Crystal, Case, Method, Remark, Result
α-cristobalite SiO2(101) with 4.9 single silanols per nm², "band of the Si-O stretch of OH bonded to Si (mixed with the motion of the slab's own bonds; 3 modes per cell) at the reacting site after the step Mo(CO)6 → Mo(CO)5* + CO, 1.6 nm² cell", rev-vdW-DF2, such values missed their lab check in r2SCAN+rVV10; the product may have lower forms, harmonic vibrational frequency (intensity-weighted average) 921 1/cm
hydroxylated (-111)-oriented monoclinic HfO2 surface with 2.3 × 10¹⁴ terminal and 2.3 × 10¹⁴ bridging OH per cm², "band of the skeletal bend at Mo bonded to three Cl and three O (mixed with the skeletal bend at Hf bonded to Cl and six O; one mode per cell) at the reacting site after the step O-H* + MoOCl4 → O-MoOCl3* + HCl, lateral cell size 1.3 nm²", PBEsol, "such values missed their lab check in r2SCAN+rVV10; other bonds also changed, which the equation doesn't show; the product may have lower forms", harmonic wavenumber 360 1/cm
β-Si3N4(0001) with 6.0 NH2 and 6.0 NH per nm², "band of the rock of NH2 bonded to Si (mixed with the Si-N stretch of NH2 bonded to Si; motion of the slab's own bonds; the lower in wavenumber of 2 such; one mode per cell) at the reacting site after the step N-H* + HfBr4 → N-HfBr3* + HBr, 1.5 nm² cell", rev-vdW-DF2, "such values missed their lab check in r2SCAN+rVV10; the product may have lower forms; less sure, as it couples to atoms that were held", harmonic wavenumber 804 1/cm
otherwise H-passivated (110) surface of Si, "band of the symmetric Ge-Cl stretch of Cl bonded to Ge (mixed with the Ge-Si stretch of Si bonded to Ge and three Si; motion of the slab's own bonds; one mode per cell) at the reacting site after the step GeCl4(g) → GeCl3* + Cl* (at two bonded surface atoms (bare Si and bare Si)), lateral cell size 1.3 nm²", rev-vdW-DF2, "the product may have lower forms; less sure, as it couples to atoms that were held", harmonic wavenumber 393 1/cm
pristine Mo(110) slab, "band of the antisymmetric Mo-C stretch of C bonded to Co, three Mo and O (mixed with the Co-C stretch of C bonded to Co, three Mo and O; the lower in wavenumber of 2 such; one mode per cell) at the reacting site after the step CoCp(CO)2 → Co(C5H5)(CO)* + CO*, lateral cell size 1.1 nm²", PBEsol, such values missed their lab check in r2SCAN+rVV10; the product may have lower forms, harmonic wavenumber 309 1/cm